DD-r²SCAN gives Ca on Sn's site in rutile SnO2 (P42/mnm) (net spin 2 μB at charge 0 and 1 μB at charge -1) (remark: such values missed their lab check) a ΔE_rel at q = 0, initial geometry q = -1 of 1.22 eV, a mean number of phonons emitted (Huang–Rhys factor) on relaxing in charge state 0 from the charge -1 geometry of 37, an effective vibrational energy ħΩ of the charge 0 state along the 0/-1 configuration coordinate of 28 meV, a ΔE_rel at q = -1, initial geometry q = 0 of 1.37 eV, a mean number of phonons emitted (Huang–Rhys factor) on relaxing in charge state -1 from the charge 0 geometry of 38 and an effective vibrational energy ħΩ of the charge -1 state along the 0/-1 configuration coordinate of 32 meV.
HISS gives substitutional sulfur on the nitrogen site next to a gallium vacancy in wurtzite GaN (P63mc) (net spin 1 μB at charge -1 and 0 μB at charge -2) (remark: such values missed their lab check) a ΔE_rel at q = -1, initial geometry q = -2 of 0.69 eV, a mean number of phonons emitted (Huang–Rhys factor) on relaxing in charge state -1 from the charge -2 geometry of 15, an effective vibrational energy ħΩ of the charge -1 state along the -1/-2 configuration coordinate of 39 meV, a ΔE_rel at q = -2, initial geometry q = -1 of 0.72 eV, a mean number of phonons emitted (Huang–Rhys factor) on relaxing in charge state -2 from the charge -1 geometry of 15 and an effective vibrational energy ħΩ of the charge -2 state along the -1/-2 configuration coordinate of 43 meV.
DD-r²SCAN gives substitutional carbon on the nitrogen site in h-BN (net spin 1 μB at charge 0 and 0 μB at charge -1) (remark: such values missed their lab check) a ΔE_rel at q = 0, initial geometry q = -1 of 0.45 eV, a mean number of phonons emitted (Huang–Rhys factor) on relaxing in charge state 0 from the charge -1 geometry of 3.3, an effective vibrational energy ħΩ of the charge 0 state along the 0/-1 configuration coordinate of 125 meV, a ΔE_rel at q = -1, initial geometry q = 0 of 0.45 eV, a mean number of phonons emitted (Huang–Rhys factor) on relaxing in charge state -1 from the charge 0 geometry of 3.2 and an effective vibrational energy ħΩ of the charge -1 state along the 0/-1 configuration coordinate of 128 meV.
DFT-r2SCAN gives S on O's site next to Zr on Si's site in alpha-quartz SiO2 (P3221) (net spin 0 μB at charge +2 and 1 μB at charge +1, in a metastable form at charge +1) (remark: it has rearranged away from the named sites; from an extrapolated curve; such values missed their lab check) a ΔE_rel at q = +2, initial geometry q = +1 of 2.23 eV.
HISS predicts that an arsenic vacancy next to a hydrogen interstitial defect in zincblende GaAs (net spin 0 μB at charge +2 and 1 μB at charge +1, in a metastable form at charge +1) (remark: one charge is never the lowest (negative U); such values missed their lab check) has a ΔE_rel at q = +2, initial geometry q = +1 of 0.60 eV, a mean number of phonons emitted (Huang–Rhys factor) on relaxing in charge state +2 from the charge +1 geometry of 43, an effective vibrational energy ħΩ of the charge +2 state along the +2/+1 configuration coordinate of 14 meV, a ΔE_rel at q = +1, initial geometry q = +2 of 0.42 eV, a mean number of phonons emitted (Huang–Rhys factor) on relaxing in charge state +1 from the charge +2 geometry of 30 and an effective vibrational energy ħΩ of the charge +1 state along the +2/+1 configuration coordinate of 14 meV.
HISS gives an iron interstitial defect in alpha-Al2O3 (R-3c) (net spin 1 μB at charge -1 and 2 μB at charge -2) (remark: one charge is never the lowest (negative U); the spin is unsure; a lower electronic state was found; such values missed their lab check) a ΔE_rel at q = -1, initial geometry q = -2 of 1.76 eV.
HISS gives Au on Hf's site in HfZrO4 (Pc) (net spin 1 μB at charge -4 and 0 μB at charge -5, in a metastable form at charge -4) (remark: one charge is never the lowest (negative U); it has rearranged away from the named sites; an unsure charge correction; such values missed their lab check) a ΔE_rel at q = -4, initial geometry q = -5 of 1.13 eV, a mean number of phonons emitted (Huang–Rhys factor) on relaxing in charge state -4 from the charge -5 geometry of 45, an effective vibrational energy ħΩ of the charge -4 state along the -4/-5 configuration coordinate of 20 meV, a ΔE_rel at q = -5, initial geometry q = -4 of 1.19 eV, a mean number of phonons emitted (Huang–Rhys factor) on relaxing in charge state -5 from the charge -4 geometry of 45 and an effective vibrational energy ħΩ of the charge -5 state along the -4/-5 configuration coordinate of 22 meV.
DFT-r2SCAN gives B on Si's site next to a vacancy of N in beta-Si3N4 (P63/m) (on the N site with 3 Si neighbours at a mean 1.73 Å, net spin 0 μB at charge +2 and 1 μB at charge +1) (remark: one charge is never the lowest (negative U); such values missed their lab check) a ΔE_rel at q = +2, initial geometry q = +1 of 1.68 eV, a mean number of phonons emitted (Huang–Rhys factor) on relaxing in charge state +2 from the charge +1 geometry of 55, an effective vibrational energy ħΩ of the charge +2 state along the +2/+1 configuration coordinate of 28 meV, a ΔE_rel at q = +1, initial geometry q = +2 of 2.22 eV, a mean number of phonons emitted (Huang–Rhys factor) on relaxing in charge state +1 from the charge +2 geometry of 57 and an effective vibrational energy ħΩ of the charge +1 state along the +2/+1 configuration coordinate of 36 meV.
DFT-r2SCAN gives substitutional gold on the zinc site in wurtzite ZnO (net spin 0 μB at charge +1 and 1 μB at charge 0) (remark: from an extrapolated curve; such values missed their lab check) a ΔE_rel at q = +1, initial geometry q = 0 of 0.47 eV and a ΔE_rel at q = 0, initial geometry q = +1 of 1.80 eV.
DFT-r2SCAN gives S on Si's site next to interstitial O in diamond cubic Si (Fd-3m) (net spin 0 μB at charge +2 and 1 μB at charge +1) (remark: such values missed their lab check) a ΔE_rel at q = +2, initial geometry q = +1 of 0.19 eV, a mean number of phonons emitted (Huang–Rhys factor) on relaxing in charge state +2 from the charge +1 geometry of 8.7, an effective vibrational energy ħΩ of the charge +2 state along the +2/+1 configuration coordinate of 22 meV, a ΔE_rel at q = +1, initial geometry q = +2 of 0.10 eV, a mean number of phonons emitted (Huang–Rhys factor) on relaxing in charge state +1 from the charge +2 geometry of 5.4 and an effective vibrational energy ħΩ of the charge +1 state along the +2/+1 configuration coordinate of 18 meV.
HISS gives K on Al's site in wurtzite AlN (P63mc) (net spin 1 μB at charge -1 and 0 μB at charge -2) (remark: such values missed their lab check) a ΔE_rel at q = -1, initial geometry q = -2 of 0.96 eV, a mean number of phonons emitted (Huang–Rhys factor) on relaxing in charge state -1 from the charge -2 geometry of 20, an effective vibrational energy ħΩ of the charge -1 state along the -1/-2 configuration coordinate of 43 meV, a ΔE_rel at q = -2, initial geometry q = -1 of 1.00 eV, a mean number of phonons emitted (Huang–Rhys factor) on relaxing in charge state -2 from the charge -1 geometry of 19 and an effective vibrational energy ħΩ of the charge -2 state along the -1/-2 configuration coordinate of 46 meV.
DD-r²SCAN gives substitutional carbon on the oxygen site in hexagonal La2O3 (P-3m1) (net spin 1 μB at charge +5 and 0 μB at charge +4, in a metastable form at charge +4) (remark: one charge is never the lowest (negative U); an unsure charge correction; such values missed their lab check) a ΔE_rel at q = +5, initial geometry q = +4 of 1.71 eV, a mean number of phonons emitted (Huang–Rhys factor) on relaxing in charge state +5 from the charge +4 geometry of 42, an effective vibrational energy ħΩ of the charge +5 state along the +5/+4 configuration coordinate of 38 meV, a ΔE_rel at q = +4, initial geometry q = +5 of 1.51 eV, a mean number of phonons emitted (Huang–Rhys factor) on relaxing in charge state +4 from the charge +5 geometry of 35 and an effective vibrational energy ħΩ of the charge +4 state along the +5/+4 configuration coordinate of 40 meV.
DFT-r2SCAN predicts that substitutional carbon on the sulfur site in tungstenite (WS2) (P63/mmc) (net spin 0 μB at charge 0 and 1 μB at charge -1) (remark: such values missed their lab check) has a ΔE_rel at q = 0, initial geometry q = -1 of 0.06 eV, a mean number of phonons emitted (Huang–Rhys factor) on relaxing in charge state 0 from the charge -1 geometry of 2.0, an effective vibrational energy ħΩ of the charge 0 state along the 0/-1 configuration coordinate of 31 meV, a ΔE_rel at q = -1, initial geometry q = 0 of 0.07 eV, a mean number of phonons emitted (Huang–Rhys factor) on relaxing in charge state -1 from the charge 0 geometry of 2.0 and an effective vibrational energy ħΩ of the charge -1 state along the 0/-1 configuration coordinate of 33 meV.
HISS predicts that substitutional copper on the aluminum site in rhombohedral LaAlO3 (R-3c) (net spin 1 μB at charge -1 and 0 μB at charge -2) (remark: such values missed their lab check) has a ΔE_rel at q = -1, initial geometry q = -2 of 1.28 eV, a mean number of phonons emitted (Huang–Rhys factor) on relaxing in charge state -1 from the charge -2 geometry of 32, an effective vibrational energy ħΩ of the charge -1 state along the -1/-2 configuration coordinate of 35 meV, a ΔE_rel at q = -2, initial geometry q = -1 of 1.25 eV, a mean number of phonons emitted (Huang–Rhys factor) on relaxing in charge state -2 from the charge -1 geometry of 32 and an effective vibrational energy ħΩ of the charge -2 state along the -1/-2 configuration coordinate of 34 meV.
DFT-r2SCAN gives substitutional silicon on the hafnium site next to an oxygen vacancy in monoclinic HfO2 (P21/c) (on the O site with 3 Hf neighbours at a mean 2.08 Å, net spin 0 μB at charge -2 and 1 μB at charge -3, in a metastable form at charge -3) (remark: a lower electronic state was found; it has rearranged away from the named sites; one charge is never the lowest (negative U); such values missed their lab check) a ΔE_rel at q = -2, initial geometry q = -3 of 0.99 eV, a mean number of phonons emitted (Huang–Rhys factor) on relaxing in charge state -2 from the charge -3 geometry of 41, an effective vibrational energy ħΩ of the charge -2 state along the -2/-3 configuration coordinate of 19 meV and an effective vibrational energy ħΩ of the charge -3 state along the -2/-3 configuration coordinate of 19 meV.
r²SCAN with HSE06 band edges predicts that substitutional nickel on the silicon site in zincblende Ge0.5Si0.5 (F-43m) (remark: unreliable, as a larger cell changes the relaxation energy greatly; this method missed its lab check on levels) has a Franck–Condon shift for hole capture at charge -1 of 0.13 eV.
DFT-r2SCAN gives substitutional chlorine on the carbon site next to a hydrogen interstitial defect in 4H-SiC (on the hexagonal site of C, net spin 1 μB at charge +1 and 0 μB at charge 0, in a metastable form at charge +1) (remark: depends on the cell's size; such values missed their lab check) a ΔE_rel at q = +1, initial geometry q = 0 of 0.42 eV, a mean number of phonons emitted (Huang–Rhys factor) on relaxing in charge state +1 from the charge 0 geometry of 6.9, an effective vibrational energy ħΩ of the charge +1 state along the +1/0 configuration coordinate of 54 meV, a ΔE_rel at q = 0, initial geometry q = +1 of 0.29 eV, a mean number of phonons emitted (Huang–Rhys factor) on relaxing in charge state 0 from the charge +1 geometry of 4.6 and an effective vibrational energy ħΩ of the charge 0 state along the +1/0 configuration coordinate of 52 meV.
HISS predicts that an oxygen vacancy in B1 MgO (net spin 1 μB at charge +1 and 0 μB at charge 0) (remark: such values missed their lab check) has a ΔE_rel at q = +1, initial geometry q = 0 of 1.30 eV, a mean number of phonons emitted (Huang–Rhys factor) on relaxing in charge state +1 from the charge 0 geometry of 18, an effective vibrational energy ħΩ of the charge +1 state along the +1/0 configuration coordinate of 64 meV, a ΔE_rel at q = 0, initial geometry q = +1 of 1.28 eV, a mean number of phonons emitted (Huang–Rhys factor) on relaxing in charge state 0 from the charge +1 geometry of 18 and an effective vibrational energy ħΩ of the charge 0 state along the +1/0 configuration coordinate of 65 meV.
DD-r²SCAN gives Ge on Zn's site in zinc-blende ZnSe (F-43m) (net spin 1 μB at charge +1 and 0 μB at charge 0) (remark: such values missed their lab check) a ΔE_rel at q = +1, initial geometry q = 0 of 0.43 eV, a mean number of phonons emitted (Huang–Rhys factor) on relaxing in charge state +1 from the charge 0 geometry of 21, an effective vibrational energy ħΩ of the charge +1 state along the +1/0 configuration coordinate of 19 meV, a ΔE_rel at q = 0, initial geometry q = +1 of 0.47 eV, a mean number of phonons emitted (Huang–Rhys factor) on relaxing in charge state 0 from the charge +1 geometry of 23 and an effective vibrational energy ħΩ of the charge 0 state along the +1/0 configuration coordinate of 19 meV.
HISS predicts that substitutional fluorine on the oxygen site in HfSiO4 (I41/amd) (net spin 0 μB at charge +1 and 1 μB at charge 0) (remark: one charge is never the lowest (negative U); such values missed their lab check) has a ΔE_rel at q = +1, initial geometry q = 0 of 3.49 eV and a ΔE_rel at q = 0, initial geometry q = +1 of 1.23 eV.
HISS predicts that substitutional fluorine on the tellurium site in zincblende CdTe (net spin 1 μB at charge 0 and 0 μB at charge -1) (remark: one charge is never the lowest (negative U); it has rearranged away from the named sites; such values missed their lab check) has a ΔE_rel at q = 0, initial geometry q = -1 of 0.64 eV and a ΔE_rel at q = -1, initial geometry q = 0 of 0.96 eV.
DD-r²SCAN predicts that Sb on Ga's site in zinc-blende GaP (F-43m) (net spin 0 μB at charge 0 and 1 μB at charge -1) (remark: from an extrapolated curve; such values missed their lab check) has a ΔE_rel at q = -1, initial geometry q = 0 of 0.33 eV and a mean number of phonons emitted (Huang–Rhys factor) on relaxing in charge state -1 from the charge 0 geometry of 33.
DFT-r2SCAN predicts that substitutional chromium on the zinc site in sphalerite (ZnS) (net spin 3 μB at charge +1 and 4 μB at charge 0) (remark: such values missed their lab check) has a ΔE_rel at q = +1, initial geometry q = 0 of 0.38 eV, a mean number of phonons emitted (Huang–Rhys factor) on relaxing in charge state +1 from the charge 0 geometry of 16, an effective vibrational energy ħΩ of the charge +1 state along the +1/0 configuration coordinate of 21 meV, a ΔE_rel at q = 0, initial geometry q = +1 of 0.40 eV, a mean number of phonons emitted (Huang–Rhys factor) on relaxing in charge state 0 from the charge +1 geometry of 17 and an effective vibrational energy ħΩ of the charge 0 state along the +1/0 configuration coordinate of 21 meV.
DFT-r2SCAN gives Fe on Ti's site in rutile TiO2 (P42/mnm) (net spin 5 μB at charge -1 and 4 μB at charge -2) (remark: depends on the cell's size; such values missed their lab check) a ΔE_rel at q = -1, initial geometry q = -2 of 0.62 eV, a mean number of phonons emitted (Huang–Rhys factor) on relaxing in charge state -1 from the charge -2 geometry of 11, an effective vibrational energy ħΩ of the charge -1 state along the -1/-2 configuration coordinate of 45 meV and an effective vibrational energy ħΩ of the charge -2 state along the -1/-2 configuration coordinate of 38 meV.